r2SCAN+U run on AlNiO6Ta (space group P-31m) finished: net magnetization = 0.0 Bohr magnetons per atom
r2SCAN run on Co4Ge (space group I4/m) finished: atomic volume = 11 Å³/atom
r2SCAN+DMFT at 600 K with a fixed double counting, paramagnetic run on FeMn2Nb3Si3 (space group Amm2), double counting: fixed, bands: r2scan, kelvin: 600 finished: calculated paramagnetic-phase band gap from dynamical mean-field theory = 0.0 eV, maximum single-axis long-lived local moment of the paramagnetic phase from DMFT = 1.09 μ_B, largest unscreened (instantaneous) local moment along one axis within DMFT = 2.18 μ_B
HSE06 run on Al2O7Sr2Ti (space group P-421m) finished: calculated minimum vertical gap between the valence and conduction bands = 5.50 eV